formula & space group & system & theory & result \\
\hline
CsNaPH & #156 & (11$\bar{2}$0) face, 10.2-Å-thick slab & optB86b-vdW & ionization energy 3.00 eV \\
Sc$_2$Pt$_2$Ga & - & (100) thin film, around 8 Å in thickness, indices relative to the ordered structure's axes, outermost Ga exchanged for In & optPBE-vdW & density of states within about 0.2 eV of the Fermi energy 0.724 states/eV per atom \\
Y$_2$FeIr$_4$P$_3$ & #115 & nickel-on-iron substitution (NiFe), 1 in every 4 substituted & r2SCAN meta-GGA & a 4.035 Å; c-axis length 9.834 Å; doped-site bond distance d$_{avg}$, averaged over the 4 nearest neighbours 2.377 Å; ΔV/V (per-atom volumes) -0.214 % \\
scheelite-type CaMoO4 & I41/a & V substituting for Mo, 1 in 8 & r2SCAN meta-GGA & total spin moment per cell 1 μ_B; largest local magnetic moment (spin contribution) 0.206 μ_B \\